Computed values

1. La3Ag4Si2 (C2/m, No. 12): DFT-r2SCAN principal component of the electric field gradient at the silicon site 0.86 ×10²¹ V/m², Si-site field-gradient asymmetry parameter 1
2. C28H40O2 (P-1): r2SCAN+rVV10 mean Bader effective charge Q_B of C 0.06 e, mean Bader effective charge Q_B of H 0.01 e, mean Bader effective charge Q_B of O -1.15 e
3. CrMn2Si6 (C222, No. 21): DFT-HSE06 computed electronic band gap 0.32 eV
4. La5CuGa4 (P4/mmm, No. 123): DFT-r2SCAN shortest La–Cu bond length 3.20 angstrom, shortest La–Ga bond length 3.22 angstrom